According to DFT (r2SCAN), an O atom (bonded to 2 In and 1 Zn; 3.45 Å from the defect) at an O vacancy (charge +2; the missing O was bonded to 1 In, 1 Ga and 2 Zn; nearest metals Zn at 2.1 Å, Zn at 2.3 Å, In at 2.5 Å, Zn at 3.0 Å and Ga at 3.1 Å) in amorphous InGaZnO4 cooled from the melt at 3 K/ps (remark: not checked against measurements; a learned potential made the glass; includes a lasting rearrangement of the glass; without the cell's charged background, about 0.2 eV higher per unit of positive charge; with the core hole its sign may differ) has an initial-state O 1s binding-energy shift (relative to its element's mean in the defect-free film) of -0.52 eV and an initial-state O 1s binding-energy shift (relative to the same atom without the defect) of -0.10 eV.